Simulation summary

The reaction Al(CH3)2* → AlCH3* + CH3(g) (desorption of a radical) at a surface Sb atom on otherwise adsorbate-free GaSb(110) surface (A = 1.58 nm² per surface cell) was studied in r2SCAN+rVV10 (remark: not checked against measurements; includes a rearrangement of the surface), where its energy change on desorption equals 2.67 eV.